According to DFT (r2SCAN), triclinic SnPb₂Si₃C₄Ge₂ (#1) has an energy of formation of 0.61 eV/atom.

According to r2SCAN+SOC, tetragonal ordered Mg₀.₂Zn₀.₈Zr (#123) (remark: doubtful: it includes the strain energy of another functional's geometry) has an energy of formation of -0.24 eV/atom.